Relaxed structures from a DFT study of interstitial H in amorphous SnO2

They can include metastable forms and reference structures, such as a clean host or a free molecule. Learned potentials proposed many of the starting structures, and made any amorphous part.

A periodic cell (1 H, 104 O and 52 Sn atoms, charge +1), relaxed in r2SCAN:
157
Lattice="12.7492 0 0 0 12.7492 0 0 0 12.7492" pbc="T T T"
O 9.752 5.919 0.103
O 1.77 7.805 0.183
Sn 4.071 4.029 0.317
Sn 1.144 1.346 0.445
O 5.844 7.616 0.444
O 6.612 0.945 0.464
Sn 10.196 2.024 0.533
O 5.954 4.715 0.514
Sn 8.868 7.734 0.546
O 0.028 5.971 0.727
O 3.173 2.289 0.759
O 8.511 3.239 0.82
Sn 12.287 10.051 0.786
O 1.618 10.381 0.918
O 11.86 0.902 1.212
O 6.366 11.325 1.2
O 0.63 3.138 1.359
Sn 1.911 6.206 1.514
O 7.866 9.243 1.504
O 3.818 9.293 1.54
Sn 5.84 9.352 1.627
O 9.293 0.659 1.72
O 3.804 5.526 1.752
O 7.849 6.332 1.784
O 10.648 10.798 1.779
Sn 9.195 4.843 1.889
O 2.022 0.433 1.982
O 10.737 3.495 2.013
Sn 5.813 6.078 1.977
O 10.098 8.074 2.087
Sn 7.317 0.094 2.22
Sn 3.918 1.399 2.375
O 5.318 2.787 2.412
O 0.113 9.244 2.597
Sn 10.866 12.541 2.704
Sn 2.203 9.512 2.757
O 5.275 0.09 3.02
Sn 9.241 9.661 2.962
Sn 12.428 3.526 3.083
O 2.142 7.44 3.057
O 5.664 7.755 3.072
O 0.692 5.225 3.153
O 8.32 3.823 3.414
O 8.552 11.608 3.399
O 6.036 10.201 3.465
O 3.002 11.386 3.539
H 10.088 6.656 3.65
O 10.006 5.687 3.661
O 12.577 11.715 3.695
O 5.72 5.086 3.825
Sn 1.489 0.075 3.906
O 7.489 1.286 3.879
Sn 6.471 3.134 4.006
O 2.962 1.53 4.125
O 0.13 1.724 4.052
O 10.358 0.543 4.486
O 8.247 8.769 4.532
Sn 12.431 9.668 4.53
Sn 4.843 11.461 4.473
O 10.466 9.937 4.571
O 2.795 4.761 4.736
O 11.319 3.615 4.757
Sn 1.417 6.233 4.767
Sn 6.257 8.662 4.834
O 1.734 9.597 4.759
O 12.649 7.633 5.013
Sn 9.361 4.239 5.109
Sn 8.448 0.099 5.277
Sn 4.443 5.649 5.329
O 5.178 2.441 5.519
O 4.566 9.673 5.458
O 6.707 11.657 5.547
O 3.036 7.167 5.613
Sn 11.569 1.731 5.667
O 7.357 3.904 5.722
O 1.67 0.202 5.916
O 5.728 7.078 5.968
Sn 3.423 1.493 6.086
O 9.573 2.302 6.08
O 4.389 12.489 6.183
Sn 9.111 9.549 6.299
Sn 2.925 9.007 6.424
O 10.281 7.877 6.499
O 0.429 5.72 6.608
O 12.46 9.908 6.558
O 9.244 11.507 6.619
O 7.391 1.164 6.784
O 7.076 9.138 6.756
O 11.945 0.092 6.946
O 9.88 4.969 6.942
O 4.782 4.644 7.029
Sn 12.424 7.782 7.023
O 2.532 2.77 7.204
Sn 6.268 2.993 7.198
Sn 6.147 12.449 7.331
O 11.8 2.812 7.385
O 2.616 10.641 7.439
Sn 0.958 11.63 7.353
O 1.538 8.105 7.683
O 7.508 6.358 7.867
Sn 9.736 2.982 7.979
Sn 6.083 7.804 7.952
O 5.117 1.338 8.107
Sn 12.328 4.675 8.1
Sn 9.516 6.807 8.057
O 4.13 8.271 8.064
O 7.863 3.525 8.393
Sn 3.338 4.096 8.476
O 11.55 6.618 8.459
O 9.152 8.91 8.498
Sn 11.094 12.461 8.745
O 9.613 1.128 8.773
O 1.73 0.093 8.893
O 7.189 11.779 8.873
O 12.517 11.007 8.966
O 1.031 3.789 9.095
O 5.462 3.708 9.159
O 2.968 5.773 9.292
O 10.739 4.015 9.36
Sn 2.649 7.692 9.391
Sn 7.128 5.066 9.536
O 6.387 9.145 9.541
Sn 1.182 1.842 9.761
O 9.714 11.458 9.822
O 3.113 2.587 9.89
O 9.033 6.144 9.895
O 5.904 6.585 9.929
Sn 8.199 9.99 9.896
O 12.2 0.749 10.057
Sn 4.898 1.746 10.122
Sn 8.405 0.276 10.198
O 0.861 7.8 10.174
O 6.9 1.553 10.421
Sn 0.84 11.65 10.635
O 2.211 10.217 10.746
O 12.059 5.575 11.028
O 4.608 12.713 10.956
O 8.027 4.172 11.101
Sn 10.058 4.889 11.095
O 3.814 8.024 11.051
Sn 5.858 8.144 11.252
O 7.693 11.423 11.347
O 8.023 8.478 11.531
O 1.804 0.344 11.622
O 0.814 2.6 11.597
O 9.062 1.44 11.715
O 5.19 2.918 11.757
Sn 0.061 7.294 11.848
O 11.044 3.456 12.139
O 5.128 9.986 12.142
O 12.238 11.338 12.058
Sn 5.92 11.915 12.122
Sn 7.181 2.67 12.204
Sn 0.217 4.271 12.382
Sn 2.98 9.417 12.366
O 11.466 8.569 12.462
O 2.256 4.896 12.573

A periodic cell (1 H, 104 O and 52 Sn atoms, charge +1), relaxed in HSE06:
157
Lattice="12.7492 0 0 0 12.7492 0 0 0 12.7492" pbc="T T T"
O 9.694 5.912 0.101
O 1.833 7.765 0.174
Sn 4.074 4.013 0.338
O 6.644 0.922 0.445
O 5.834 7.626 0.448
Sn 1.142 1.361 0.461
Sn 10.193 2.032 0.541
O 5.915 4.741 0.528
Sn 8.766 7.706 0.553
O 0.059 5.977 0.735
O 3.178 2.284 0.784
O 8.504 3.234 0.811
Sn 12.298 10.072 0.79
O 1.619 10.341 0.919
O 11.852 0.927 1.228
O 6.368 11.318 1.193
O 0.612 3.14 1.375
Sn 1.925 6.192 1.525
O 7.829 9.231 1.528
O 3.811 9.308 1.543
Sn 5.82 9.352 1.636
O 9.299 0.666 1.729
O 3.789 5.5 1.787
O 7.814 6.307 1.792
O 10.661 10.816 1.791
Sn 9.171 4.835 1.886
O 1.999 0.449 2
O 10.733 3.522 2.001
Sn 5.78 6.079 1.994
O 10.07 8.098 2
Sn 7.312 0.087 2.202
Sn 3.907 1.392 2.394
O 5.309 2.768 2.426
O 0.11 9.282 2.611
Sn 10.87 12.556 2.707
Sn 2.191 9.506 2.756
Sn 9.246 9.656 2.935
O 5.246 0.067 3.002
O 2.116 7.441 3.049
Sn 12.412 3.531 3.092
O 5.651 7.753 3.077
O 0.699 5.207 3.178
O 8.312 3.81 3.412
O 8.531 11.593 3.374
O 5.985 10.194 3.467
O 2.972 11.392 3.559
O 9.949 5.685 3.663
H 10.101 6.639 3.676
O 12.56 11.735 3.719
O 5.704 5.075 3.832
Sn 1.468 0.083 3.921
O 7.468 1.264 3.854
Sn 6.467 3.126 4.001
O 2.945 1.533 4.129
O 0.11 1.735 4.076
O 10.333 0.543 4.487
O 8.226 8.788 4.503
Sn 12.436 9.667 4.544
O 10.47 9.883 4.544
Sn 4.814 11.461 4.478
O 11.285 3.61 4.737
O 2.801 4.774 4.771
Sn 1.425 6.232 4.775
Sn 6.241 8.669 4.829
O 1.735 9.582 4.751
O 12.662 7.63 5.025
Sn 9.343 4.233 5.108
Sn 8.419 0.051 5.23
Sn 4.45 5.65 5.341
O 5.189 2.42 5.516
O 4.56 9.68 5.474
O 6.669 11.655 5.532
O 3.043 7.177 5.598
Sn 11.534 1.74 5.669
O 7.352 3.888 5.704
O 1.672 0.201 5.924
O 5.726 7.084 5.963
Sn 3.426 1.495 6.069
O 9.571 2.335 6.093
O 4.39 12.505 6.191
Sn 9.104 9.522 6.261
Sn 2.916 9.006 6.419
O 10.277 7.884 6.515
O 9.21 11.466 6.542
O 0.432 5.715 6.61
O 12.473 9.897 6.562
O 7.41 1.147 6.738
O 7.083 9.12 6.736
O 9.837 4.986 6.929
O 11.938 0.117 6.968
O 4.816 4.619 7.016
Sn 12.438 7.774 7.023
O 2.588 2.764 7.214
Sn 6.286 2.98 7.181
Sn 6.16 12.464 7.311
O 11.784 2.847 7.361
O 2.591 10.635 7.425
Sn 0.958 11.651 7.373
O 1.551 8.09 7.678
O 7.508 6.375 7.884
Sn 6.093 7.812 7.943
Sn 9.74 3.018 7.978
O 4.14 8.255 8.05
O 5.179 1.35 8.121
Sn 12.359 4.667 8.106
Sn 9.519 6.805 8.056
O 7.857 3.536 8.376
O 11.555 6.607 8.434
Sn 3.403 4.067 8.476
O 9.134 8.907 8.498
O 9.63 1.167 8.789
O 7.198 11.785 8.843
Sn 11.124 12.52 8.782
O 1.716 0.103 8.916
O 12.521 11.053 8.986
O 1.034 3.755 9.092
O 5.471 3.712 9.167
O 2.982 5.742 9.24
O 10.747 4.045 9.352
Sn 2.681 7.649 9.366
Sn 7.135 5.07 9.535
O 6.39 9.139 9.532
Sn 1.211 1.846 9.807
Sn 8.181 10.017 9.843
O 9.713 11.485 9.783
O 3.144 2.574 9.889
O 9.042 6.13 9.883
O 5.924 6.585 9.942
O 12.217 0.788 10.084
Sn 4.929 1.752 10.132
Sn 8.42 0.282 10.187
O 0.92 7.746 10.175
O 6.925 1.553 10.409
Sn 0.844 11.667 10.661
O 2.192 10.238 10.793
O 3.829 8.049 11.015
O 4.65 12.725 10.96
O 8.036 4.16 11.085
Sn 10.064 4.9 11.099
O 12.058 5.586 11.071
Sn 5.864 8.146 11.251
O 7.69 11.419 11.306
O 7.988 8.468 11.543
O 1.794 0.381 11.627
O 0.824 2.623 11.625
O 9.072 1.425 11.724
O 5.219 2.904 11.78
Sn 0.121 7.291 11.854
O 11.038 3.462 12.144
O 5.123 9.985 12.14
O 12.266 11.396 12.102
Sn 5.935 11.895 12.117
Sn 7.212 2.641 12.182
Sn 0.207 4.277 12.41
O 11.581 8.604 12.432
Sn 2.989 9.4 12.365
O 2.266 4.873 12.602

A periodic cell (104 O and 52 Sn atoms), relaxed in r2SCAN:
156
Lattice="12.7492 0 0 0 12.7492 0 0 0 12.7492" pbc="T T T"
O 9.752 5.932 0.111
O 1.81 7.785 0.166
Sn 4.064 4.004 0.346
Sn 1.116 1.333 0.443
O 5.816 7.612 0.425
O 6.613 0.964 0.482
O 5.955 4.683 0.529
Sn 8.81 7.718 0.51
Sn 10.183 2.067 0.571
O 3.159 2.259 0.746
O 0.038 5.985 0.727
O 8.545 3.32 0.809
Sn 12.262 10.047 0.781
O 1.602 10.365 0.91
O 11.851 0.918 1.222
O 6.382 11.322 1.186
O 0.641 3.134 1.369
Sn 1.918 6.204 1.519
O 7.829 9.212 1.522
O 3.811 9.314 1.529
Sn 5.823 9.35 1.621
O 9.286 0.685 1.747
O 3.81 5.52 1.757
O 7.828 6.344 1.761
O 10.649 10.829 1.777
O 10.155 8.185 1.884
O 2 0.411 1.975
O 10.756 3.491 2.038
Sn 9.227 4.901 2.019
Sn 5.816 6.074 1.973
Sn 7.321 0.078 2.222
Sn 3.895 1.371 2.366
O 5.266 2.784 2.421
O 0.105 9.234 2.591
Sn 2.192 9.509 2.746
Sn 10.869 12.556 2.713
Sn 9.26 9.627 2.933
O 5.252 0.065 2.998
Sn 12.441 3.525 3.1
O 0.725 5.218 3.145
O 2.15 7.444 3.054
O 5.634 7.753 3.067
O 8.283 3.703 3.383
O 8.557 11.583 3.39
O 6.018 10.201 3.456
O 2.993 11.382 3.538
O 12.568 11.694 3.705
O 5.715 5.082 3.817
O 9.904 5.691 3.75
Sn 1.472 0.06 3.907
O 7.437 1.23 3.895
O 0.113 1.684 4.034
Sn 6.463 3.119 3.999
O 2.943 1.521 4.118
O 10.35 0.539 4.5
O 8.241 8.782 4.51
Sn 12.429 9.648 4.528
Sn 4.835 11.458 4.473
O 10.467 9.912 4.556
O 11.404 3.625 4.805
O 2.795 4.747 4.757
Sn 1.416 6.218 4.776
Sn 6.258 8.658 4.818
O 1.733 9.597 4.751
O 12.677 7.628 5.029
Sn 9.374 4.294 5.066
Sn 8.443 0.069 5.263
Sn 4.449 5.643 5.322
O 5.169 2.43 5.515
O 4.567 9.669 5.456
O 3.042 7.161 5.602
O 6.697 11.636 5.551
Sn 11.563 1.747 5.673
O 7.345 3.914 5.716
O 1.669 0.189 5.917
O 5.733 7.074 5.958
Sn 3.414 1.486 6.072
O 9.578 2.346 6.062
O 4.389 12.49 6.185
Sn 9.117 9.528 6.274
Sn 2.921 9.004 6.408
O 10.3 7.881 6.524
O 0.438 5.713 6.63
O 12.464 9.906 6.556
O 9.24 11.485 6.608
O 7.083 9.127 6.74
O 7.407 1.156 6.766
O 11.939 0.091 6.939
O 4.779 4.637 7.025
O 9.888 4.966 6.973
Sn 12.427 7.771 7.031
O 2.527 2.758 7.198
Sn 6.274 2.998 7.181
Sn 6.155 12.455 7.326
O 11.799 2.794 7.42
O 2.611 10.634 7.433
Sn 0.949 11.622 7.355
O 1.548 8.099 7.667
O 7.512 6.353 7.862
Sn 6.092 7.802 7.94
Sn 9.728 3.01 7.965
O 4.137 8.264 8.04
O 5.142 1.344 8.109
Sn 12.315 4.668 8.116
Sn 9.523 6.797 8.064
O 7.85 3.517 8.399
Sn 3.334 4.083 8.468
O 11.558 6.62 8.478
O 9.136 8.914 8.496
Sn 11.085 12.482 8.736
O 9.605 1.149 8.772
O 1.715 0.091 8.887
O 7.194 11.796 8.875
O 12.497 11.013 8.968
O 1.041 3.788 9.092
O 5.454 3.712 9.161
O 3.007 5.761 9.296
O 10.727 4.013 9.383
Sn 2.671 7.675 9.363
Sn 7.123 5.069 9.531
O 6.366 9.167 9.515
Sn 1.186 1.839 9.769
O 9.712 11.48 9.822
O 3.118 2.573 9.879
O 9.031 6.149 9.904
O 5.907 6.602 9.914
Sn 8.175 10.028 9.855
O 12.195 0.751 10.059
Sn 4.918 1.763 10.123
O 0.891 7.76 10.143
Sn 8.422 0.309 10.228
O 6.907 1.569 10.46
Sn 0.805 11.66 10.645
O 2.171 10.224 10.751
O 4.612 12.724 10.949
O 12.071 5.568 11.032
O 3.816 8.053 11.02
O 8.011 4.186 11.1
Sn 10.05 4.896 11.123
Sn 5.853 8.166 11.235
O 7.692 11.438 11.342
O 7.983 8.496 11.511
O 1.798 0.355 11.607
O 0.812 2.605 11.6
O 9.072 1.458 11.746
O 5.178 2.921 11.766
Sn 0.102 7.282 11.829
O 11.055 3.461 12.149
O 5.118 10.005 12.132
O 12.24 11.41 12.111
Sn 5.923 11.935 12.12
Sn 7.171 2.72 12.254
O 11.554 8.627 12.335
Sn 0.213 4.271 12.4
Sn 2.973 9.425 12.354
O 2.259 4.883 12.588

A periodic cell (104 O and 52 Sn atoms), relaxed in HSE06:
156
Lattice="12.7492 0 0 0 12.7492 0 0 0 12.7492" pbc="T T T"
O 9.708 5.92 0.111
O 1.861 7.75 0.162
Sn 4.074 3.986 0.377
O 5.789 7.627 0.436
O 6.648 0.933 0.458
Sn 1.115 1.347 0.461
O 5.918 4.718 0.54
Sn 8.749 7.697 0.518
Sn 10.184 2.07 0.574
O 0.069 5.984 0.735
O 3.162 2.252 0.771
O 8.537 3.304 0.798
Sn 12.269 10.059 0.787
O 1.599 10.326 0.91
O 11.847 0.932 1.231
O 6.39 11.308 1.177
O 0.622 3.134 1.384
Sn 1.933 6.189 1.53
O 7.802 9.192 1.55
O 3.804 9.337 1.534
Sn 5.809 9.347 1.636
O 9.295 0.683 1.748
O 3.796 5.496 1.798
O 7.8 6.323 1.76
O 10.13 8.209 1.824
O 10.663 10.84 1.791
O 1.977 0.426 1.995
O 10.75 3.507 2.024
Sn 9.199 4.886 2.013
Sn 5.788 6.08 1.988
Sn 7.321 0.068 2.198
Sn 3.883 1.361 2.383
O 5.254 2.766 2.428
O 0.102 9.269 2.606
Sn 2.181 9.505 2.745
Sn 10.874 12.567 2.714
Sn 9.263 9.62 2.916
O 5.223 0.04 2.976
O 2.126 7.446 3.045
Sn 12.423 3.534 3.105
O 5.625 7.751 3.078
O 0.739 5.199 3.169
O 8.27 3.685 3.374
O 8.539 11.569 3.366
O 5.973 10.196 3.462
O 2.962 11.391 3.561
O 9.856 5.681 3.736
O 12.552 11.714 3.728
O 5.698 5.072 3.823
Sn 1.45 0.072 3.924
O 7.416 1.206 3.864
Sn 6.456 3.111 3.987
O 2.927 1.526 4.121
O 0.095 1.699 4.058
O 10.324 0.542 4.496
O 8.22 8.8 4.492
Sn 12.433 9.646 4.541
O 10.471 9.863 4.535
Sn 4.806 11.459 4.477
O 1.734 9.581 4.742
O 11.366 3.623 4.78
O 2.802 4.76 4.798
Sn 1.426 6.218 4.785
Sn 6.242 8.666 4.82
O 12.69 7.626 5.041
Sn 9.354 4.295 5.057
Sn 8.415 0.024 5.214
Sn 4.458 5.644 5.336
O 5.18 2.411 5.505
O 4.559 9.677 5.471
O 6.659 11.637 5.537
O 3.048 7.171 5.59
Sn 11.524 1.76 5.67
O 7.34 3.901 5.691
O 1.67 0.194 5.925
O 5.729 7.081 5.959
Sn 3.416 1.494 6.056
O 9.573 2.384 6.069
Sn 9.111 9.505 6.243
O 4.389 12.51 6.191
Sn 2.911 9.004 6.405
O 10.3 7.893 6.547
O 9.206 11.448 6.534
O 0.44 5.708 6.631
O 12.479 9.899 6.559
O 7.425 1.142 6.718
O 7.087 9.112 6.727
O 11.931 0.121 6.957
O 4.819 4.609 7.014
O 9.838 4.987 6.957
Sn 12.439 7.763 7.031
O 2.587 2.757 7.212
Sn 6.293 2.988 7.157
Sn 6.165 12.476 7.303
O 11.782 2.833 7.391
O 2.586 10.631 7.418
Sn 0.948 11.642 7.371
O 1.556 8.089 7.668
O 7.51 6.375 7.884
Sn 6.098 7.813 7.938
Sn 9.729 3.051 7.957
O 4.144 8.253 8.032
O 5.205 1.366 8.12
Sn 12.35 4.66 8.125
Sn 9.526 6.793 8.063
O 7.839 3.533 8.38
Sn 3.403 4.057 8.476
O 11.563 6.606 8.454
O 9.12 8.915 8.497
O 9.622 1.192 8.784
O 7.198 11.804 8.841
Sn 11.116 12.545 8.768
O 1.702 0.098 8.911
O 12.5 11.059 8.983
O 1.042 3.749 9.094
O 5.458 3.725 9.185
O 2.998 5.738 9.234
Sn 2.695 7.643 9.347
O 10.734 4.045 9.37
Sn 7.128 5.075 9.535
O 6.372 9.16 9.515
Sn 1.215 1.839 9.815
Sn 8.159 10.055 9.804
O 9.71 11.511 9.777
O 3.148 2.56 9.883
O 9.041 6.136 9.894
O 5.923 6.603 9.929
O 12.212 0.789 10.086
Sn 4.949 1.772 10.134
Sn 8.437 0.315 10.21
O 0.94 7.721 10.155
O 6.936 1.573 10.438
Sn 0.813 11.666 10.666
O 2.165 10.241 10.791
O 4.658 12.738 10.95
O 3.829 8.07 10.993
O 8.023 4.173 11.084
Sn 10.058 4.904 11.126
O 12.074 5.576 11.071
Sn 5.858 8.165 11.241
O 7.691 11.434 11.298
O 7.956 8.479 11.532
O 1.782 0.377 11.62
O 0.826 2.622 11.629
O 9.08 1.44 11.75
O 5.213 2.898 11.799
Sn 0.149 7.277 11.84
O 11.052 3.464 12.15
O 5.111 10.004 12.127
O 12.257 11.426 12.129
Sn 5.938 11.909 12.113
Sn 7.209 2.68 12.222
O 11.639 8.639 12.334
Sn 0.208 4.272 12.423
Sn 2.981 9.408 12.355
O 2.273 4.858 12.62

A periodic cell (1 H, 104 O and 52 Sn atoms, charge +1), relaxed in r2SCAN:
157
Lattice="12.7492 0 0 0 12.7492 0 0 0 12.7492" pbc="T T T"
O 9.798 5.915 0.106
O 1.716 7.835 0.197
Sn 4.066 4.036 0.313
Sn 1.15 1.342 0.442
O 5.876 7.637 0.439
O 6.607 0.945 0.463
Sn 10.206 2.009 0.514
O 5.949 4.717 0.509
Sn 8.875 7.684 0.509
O 0.018 5.956 0.721
O 3.171 2.295 0.751
O 8.533 3.244 0.79
Sn 12.3 10.034 0.794
O 1.623 10.401 0.933
O 11.867 0.847 1.168
O 6.458 11.292 1.17
O 0.625 3.13 1.343
Sn 1.901 6.216 1.509
O 7.964 9.207 1.506
O 3.837 9.298 1.537
Sn 5.877 9.353 1.621
O 9.3 0.636 1.699
O 3.805 5.553 1.73
O 7.852 6.313 1.72
O 10.64 10.743 1.801
Sn 9.206 4.81 1.936
O 2.033 0.434 1.979
O 10.741 3.417 2.014
Sn 5.82 6.079 1.972
Sn 7.324 0.096 2.214
O 10.101 7.978 2.239
Sn 3.918 1.4 2.365
O 5.307 2.792 2.417
O 0.12 9.221 2.596
Sn 10.872 12.527 2.689
Sn 2.22 9.514 2.764
H 10.092 7.207 2.889
O 5.267 0.057 2.959
Sn 9.223 9.696 3.02
Sn 12.431 3.533 3.071
O 0.711 5.229 3.135
O 2.158 7.444 3.057
O 5.708 7.766 3.06
O 8.285 3.738 3.386
O 8.558 11.62 3.404
O 6.061 10.206 3.456
O 3.008 11.386 3.54
O 9.947 5.707 3.614
O 12.587 11.703 3.666
O 5.712 5.099 3.818
Sn 1.492 0.078 3.9
O 7.453 1.259 3.885
O 0.13 1.713 4.024
Sn 6.463 3.137 4.013
O 2.973 1.527 4.123
O 10.368 0.536 4.469
Sn 12.439 9.668 4.528
Sn 4.855 11.472 4.462
O 8.245 8.791 4.56
O 10.474 9.948 4.589
O 2.794 4.766 4.735
O 11.368 3.639 4.765
Sn 1.412 6.234 4.765
Sn 6.255 8.671 4.842
O 1.739 9.602 4.759
Sn 9.388 4.333 5.024
O 12.659 7.641 5.017
Sn 8.459 0.134 5.286
Sn 4.438 5.658 5.326
O 4.56 9.678 5.438
O 5.168 2.461 5.523
O 6.712 11.67 5.544
Sn 11.567 1.748 5.644
O 3.026 7.171 5.624
O 7.36 3.931 5.712
O 1.67 0.21 5.91
O 9.571 2.32 6.027
O 5.718 7.091 5.971
Sn 3.417 1.506 6.087
O 4.392 12.504 6.168
Sn 9.107 9.564 6.335
Sn 2.925 9.011 6.432
O 10.288 7.9 6.519
O 0.435 5.73 6.611
O 12.469 9.92 6.55
O 9.247 11.527 6.624
O 7.39 1.187 6.784
O 7.063 9.151 6.767
O 11.949 0.105 6.93
O 9.878 4.98 6.922
O 4.771 4.667 7.035
Sn 12.421 7.787 7.024
O 2.526 2.784 7.207
Sn 6.268 3.026 7.187
Sn 0.954 11.635 7.338
Sn 6.142 12.471 7.321
O 11.792 2.812 7.375
O 2.62 10.656 7.43
O 1.526 8.128 7.705
Sn 9.717 3.004 7.923
O 7.502 6.372 7.872
Sn 6.071 7.814 7.958
O 5.112 1.358 8.1
Sn 12.315 4.675 8.085
Sn 9.516 6.799 8.05
O 4.116 8.279 8.081
O 7.855 3.538 8.393
Sn 3.329 4.117 8.481
O 11.55 6.618 8.459
O 9.143 8.922 8.499
O 9.613 1.151 8.747
Sn 11.091 12.48 8.724
O 1.73 0.098 8.887
O 12.513 11.017 8.948
O 7.182 11.795 8.861
O 1.016 3.796 9.092
O 5.453 3.729 9.161
O 10.717 4.017 9.336
O 2.928 5.792 9.296
Sn 2.617 7.715 9.416
Sn 7.123 5.079 9.537
O 6.38 9.162 9.544
Sn 1.172 1.849 9.736
O 9.712 11.477 9.799
O 3.106 2.595 9.885
O 9.035 6.154 9.898
O 5.895 6.6 9.929
Sn 8.194 10.01 9.889
O 12.2 0.744 10.056
Sn 4.895 1.759 10.116
Sn 8.404 0.296 10.17
O 0.823 7.845 10.213
O 6.896 1.567 10.415
Sn 0.84 11.639 10.616
O 2.231 10.215 10.731
O 12.056 5.571 11.016
O 4.61 12.726 10.959
O 8.02 4.186 11.101
Sn 10.056 4.873 11.083
O 3.8 8.016 11.078
Sn 5.848 8.162 11.247
O 7.696 11.439 11.327
O 8.025 8.486 11.528
O 1.79 0.302 11.646
O 0.836 2.59 11.585
O 9.062 1.44 11.7
O 5.188 2.923 11.756
Sn 0 7.294 11.866
O 12.218 11.214 11.994
O 11.057 3.446 12.122
O 5.126 10.001 12.138
Sn 5.929 11.923 12.116
Sn 7.181 2.676 12.202
Sn 0.227 4.264 12.362
Sn 2.972 9.428 12.374
O 2.253 4.907 12.566
O 11.364 8.507 12.581

A periodic cell (1 H, 104 O and 52 Sn atoms, charge +1), relaxed in HSE06:
157
Lattice="12.7492 0 0 0 12.7492 0 0 0 12.7492" pbc="T T T"
O 9.679 5.921 0.114
O 1.809 7.784 0.192
Sn 4.048 4.029 0.304
O 6.644 0.915 0.437
O 5.937 7.645 0.442
Sn 1.141 1.363 0.453
Sn 10.201 2.022 0.533
O 5.871 4.782 0.496
Sn 8.617 7.608 0.532
O 0.042 5.973 0.739
O 3.172 2.298 0.773
O 8.515 3.236 0.793
Sn 12.332 10.083 0.795
O 1.645 10.362 0.933
O 11.857 0.886 1.2
O 6.444 11.288 1.166
O 0.611 3.14 1.363
Sn 1.902 6.198 1.536
O 7.91 9.207 1.534
O 3.834 9.286 1.537
Sn 5.85 9.356 1.633
O 9.301 0.64 1.707
O 3.762 5.498 1.786
O 7.774 6.245 1.798
O 10.655 10.759 1.808
O 2.01 0.454 1.987
O 10.739 3.438 2.01
Sn 9.18 4.79 1.956
Sn 5.746 6.058 2.015
O 10.024 7.966 2.13
Sn 7.317 0.086 2.195
Sn 3.913 1.403 2.377
O 5.321 2.768 2.429
O 0.126 9.271 2.608
Sn 10.868 12.539 2.696
H 10.079 7.218 2.786
Sn 2.215 9.503 2.762
O 5.236 0.04 2.945
Sn 9.237 9.682 2.984
Sn 12.42 3.536 3.086
O 2.131 7.445 3.058
O 5.674 7.76 3.065
O 0.72 5.212 3.165
O 8.285 3.702 3.399
O 8.544 11.597 3.376
O 6.008 10.198 3.458
O 2.98 11.391 3.548
O 9.908 5.694 3.614
O 12.567 11.726 3.689
O 5.68 5.073 3.84
Sn 1.47 0.087 3.905
O 7.434 1.223 3.863
Sn 6.465 3.116 4.018
O 2.956 1.531 4.118
O 0.113 1.724 4.054
O 10.34 0.54 4.473
O 8.223 8.807 4.522
Sn 12.451 9.668 4.541
Sn 4.823 11.47 4.463
O 10.483 9.879 4.555
O 11.348 3.64 4.753
O 2.789 4.77 4.794
Sn 1.418 6.23 4.783
Sn 6.238 8.672 4.834
O 1.746 9.591 4.752
Sn 9.377 4.329 5.029
O 12.679 7.643 5.034
Sn 8.43 0.068 5.234
Sn 4.438 5.652 5.352
O 5.181 2.428 5.523
O 4.554 9.683 5.452
O 6.671 11.66 5.527
O 3.035 7.179 5.609
Sn 11.532 1.764 5.65
O 7.352 3.917 5.702
O 1.676 0.201 5.908
O 9.575 2.372 6.043
O 5.716 7.09 5.964
Sn 3.417 1.503 6.062
O 4.392 12.516 6.175
Sn 9.102 9.526 6.289
Sn 2.917 9.012 6.425
O 10.293 7.902 6.536
O 9.214 11.474 6.541
O 0.434 5.726 6.62
O 12.486 9.916 6.556
O 7.418 1.162 6.733
O 7.071 9.126 6.74
O 11.944 0.132 6.948
O 9.841 5.001 6.916
O 4.806 4.63 7.028
Sn 12.436 7.779 7.028
O 2.585 2.762 7.223
Sn 6.29 3.007 7.173
Sn 6.156 12.485 7.294
O 11.782 2.849 7.362
O 2.598 10.646 7.423
Sn 0.957 11.653 7.357
O 1.543 8.107 7.693
Sn 9.729 3.047 7.929
O 7.508 6.383 7.88
Sn 6.085 7.813 7.945
Sn 9.523 6.793 8.049
O 5.184 1.364 8.116
Sn 12.349 4.669 8.105
O 4.132 8.261 8.059
O 7.853 3.546 8.38
O 11.557 6.612 8.444
Sn 3.393 4.076 8.483
O 9.124 8.927 8.485
O 9.633 1.192 8.762
O 7.201 11.802 8.822
Sn 11.129 12.546 8.759
O 1.716 0.109 8.906
O 12.519 11.066 8.973
O 1.032 3.763 9.091
O 5.466 3.726 9.175
O 2.971 5.753 9.25
O 10.727 4.056 9.34
Sn 2.667 7.659 9.378
Sn 7.128 5.081 9.532
O 6.378 9.164 9.519
Sn 1.211 1.852 9.797
Sn 8.163 10.061 9.795
O 9.716 11.509 9.756
O 3.143 2.582 9.896
O 9.035 6.144 9.885
O 5.917 6.607 9.923
O 12.218 0.795 10.078
Sn 4.932 1.759 10.127
Sn 8.433 0.307 10.164
O 0.91 7.772 10.202
O 6.929 1.562 10.403
Sn 0.852 11.67 10.641
O 2.201 10.241 10.791
O 3.826 8.042 11.035
O 4.659 12.729 10.954
O 8.023 4.178 11.088
Sn 10.052 4.904 11.098
O 12.044 5.598 11.072
Sn 5.86 8.17 11.233
O 7.697 11.432 11.28
O 7.966 8.457 11.531
O 1.792 0.38 11.619
O 0.821 2.626 11.617
O 9.077 1.43 11.712
O 5.223 2.897 11.784
Sn 0.095 7.3 11.871
O 11.033 3.474 12.143
O 5.123 9.996 12.137
O 12.273 11.368 12.08
Sn 5.949 11.901 12.108
Sn 7.217 2.641 12.176
Sn 0.201 4.28 12.398
Sn 2.988 9.406 12.37
O 11.556 8.585 12.522
O 2.249 4.895 12.582
